Simulation summary

compound & case & theory & remark & result \\
\hline
adsorbed cyclo-C(CH2CH2)CHCHCHCHCH on the (10-15) surface of ruthenium & - & rev-vdW-DF2 & - & closest C(ads)–Ru(surf) contact 2.10 Å; maximum C–C bond distance in the adsorbate 1.53 Å \\
a-Al2O3 (7.2 OH/nm²) & reaction Ru(tmm)(CO)3 → Ru(tmm)(CO)2* + CO (Ru(tmm)(CO)3 = tricarbonyl(trimethylenemethane)ruthenium) at a full inhibitor layer of acetic acid (bound by AcOH + OH* → C2H3O2* + H2O; 5.4 per nm²), 1.11 nm² cell, gas at 10 Pa & transition-state theory on HSE06-D3(BJ)//r2SCAN+rVV10 & not checked against measurements; a higher saddle may lie on the way; a surface atom is drawn up, over an unknown barrier; an unconfirmed saddle; one patch of a glass that a learned potential made; the reference layer relaxed to a lower form; the slab has a lower form; with estimated vibrations & log₁₀ of the net reaction rate per surface site (s⁻¹) at 150 °C, side reactions ignored -33.5; log₁₀ of the net reaction rate per surface site (s⁻¹) at 250 °C, side reactions ignored -27.1; log₁₀ of the net reaction rate per surface site (s⁻¹) at 350 °C, side reactions ignored -22.8 \\
aqueous cleavage of the Si-H bond of Si(BH3⁻)(SiH3)(OH)-H (a cluster model of silicon with boron) by HF2⁻ & 3 further explicit waters, etchant at 1 mol/L, direct path with no adduct & r2SCAN-D4/SMD//B3LYP-D4 & this method missed its lab check; continuum solvation is poor at so high a charge & activation free energy at 25 °C (largest rise from the reactants or any earlier minimum) 87.1 kJ/mol; log10 of the pseudo-first-order Eyring rate constant per bond in s⁻¹ at 25 °C and 1 mol/L etchant -2.5 \\
(100) surface of Si0.5Ge0.5 in the 2×1 reconstruction with one Cl at each end of every dimer & etch step (*Si)GeCl3 → *SiCl + GeCl2(g) (GeCl2 leaving; once the site has reacted with 2 HCl), at the Ge that starts bonded to Cl at 2.15, Cl at 2.16, Cl at 2.16 and Si at 2.45 Å, whose 2.16 Å bond breaks, whose 2.45 Å bond breaks, 1.22 nm² cell & rev-vdW-DF2//r2SCAN+rVV10 & not checked against measurements; includes the strain of a crowded layer; may include the relief of strain in an etched pit; one random arrangement of the alloy & reaction energy (to the adsorbed products, before desorption) -0.37 eV \\
slab of Pca2_1 Hf0.5Zr0.5O2(111) in contact on both sides with the (111) surface of short-circuited rhodium electrodes & 6 cation planes thick, ordered alloy, fcc Rh strained to fit the film, abrupt single-domain model, polarization counted from cubic fluorite, polarized from bottom to top, with one O vacancy just above cation plane 5 from the bottom (by its place in the cubic fluorite), on a site that is fourfold in the bulk, one per 45 Å², neutral cell, planes counted from the interface that the polarization points away from & r2SCAN+rVV10 & not checked against measurements & layer-resolved out-of-plane cation–anion polar shift (cation layer 1) 0.10 Å; layer-resolved out-of-plane cation–anion polar shift (cation layer 2) 0.14 Å; layer-resolved out-of-plane cation–anion polar shift (cation layer 3) 0.14 Å; layer-resolved out-of-plane cation–anion polar shift (cation layer 4) 0.15 Å; layer-resolved out-of-plane cation–anion polar shift (cation layer 5) 0.14 Å; layer-resolved out-of-plane cation–anion polar shift (cation layer 6) 0.48 Å \\
NH on Te's site in free-standing monolayer 2H-MoTe2 & - & r2SCAN+rVV10 & - & ground-state charge for electron chemical potential at midgap 0.00 e \\
amorphous In-Ga-Zn-O (In:Ga:Zn = 2:3:1) & O atom (bonded to 3 Ga; 3.35 Å from the defect) at an O vacancy holding two H (charge 0; as two H on metals; the missing O was bonded to 2 In, 1 Ga and 1 Zn; nearest metals In at 1.8 Å, Ga at 2.1 Å, Zn at 2.4 Å, In at 2.4 Å and In at 3.4 Å) & LAK on r2SCAN geometries & such values missed their lab check; a learned potential made the glass & electric quadrupole coupling constant C_Q of the O-17 nucleus 5.18 MHz \\
O-site vacancy in 2:1 In:Zn amorphous oxide (cation atomic ratio) & - & HISS & a learned potential made the glass; not checked against measurements; leaves out sites that trap nothing; some of its traps are shallow in r2SCAN, and may ionise in a larger cell & SD of the (+2/0) CTL over sites 0.37 eV; spread (1σ) of the +2/0 defect transition level over sites, once any downhill hop has occurred in each charge state 0.37 eV; SD over sites of the +2/0 charge transition level, without a site change between charge states 0.42 eV \\
Ta(NtBu)(NEt2)3 adsorbed on bare Si(100), with buckled dimers (p(2×2)) & coverage 0.42 per nm², intact & HSE06-D3//r2SCAN+rVV10 & the same calculation in r2SCAN+rVV10 missed its lab check; at best metastable, as a reacted form is lower in r2SCAN+rVV10 & Ead (negative values indicate attraction to the surface) -3.73 eV \\
In-Ga-O in the amorphous phase (In:Ga at. ratio 3:1) & O atom (neighbours In at 2.04 Å (which has 5 O), In at 2.14 Å (6 O), In at 2.17 Å (5 O); 5.48 Å from the defect) at an O vacancy holding one H (charge 0; as H on metal; the missing O was bonded to 2 In and 2 Ga; nearest metals Ga at 2.0 Å, In at 2.3 Å, Ga at 2.4 Å, In at 2.4 Å and Ga at 3.4 Å) & HSE06 on r2SCAN geometries & a learned potential made the glass; it may ionize in a larger cell; this form is never the stable one in HSE06 & s-channel spin population in the atom's projector augmented-wave sphere 0.008 electrons; np↑ − np↓ within the atomic PAW sphere 0.049 electrons \\
splitting of adsorbed cyclo[CH(SiI)CHCHCHCH] into adsorbed Cp and adsorbed SiI on the Si-terminated (10-12) facet of TaSi2 & - & r2SCAN+rVV10//rev-vdW-DF2 & not checked against measurements & reaction energy E_rxn, non-interacting separate adsorbates -0.11 eV \\
a-SiO2 (4.1 OH/nm²) & reaction O-H* + Zr(NMe2)4 → O-Zr(NMe2)3* + HNMe2 (Zr(NMe2)4 = tetrakis(dimethylamido)zirconium) at a full inhibitor layer of bis(dimethylamino)dimethylsilane (bound by SiMe2(NMe2)2 + H* → SiC4H12N* + C2H7N; 2.1 per nm²), 1.45 nm² cell, gas at 10 Pa & transition-state theory on optB88-vdW//r2SCAN+rVV10 & not checked against measurements; one patch of a glass that a learned potential made; the slab has a lower form; with estimated vibrations & Arrhenius activation energy at 250 °C, relative to the adsorbed state 0.58 eV; decadic logarithm of the rate coefficient in s⁻¹ for reaction out of the adsorbed state at 250 °C 4.4; log10(k_rev/s⁻¹) at 250 °C 4.0; decadic logarithm of the reaction probability per incident molecule at 250 °C -6.0 \\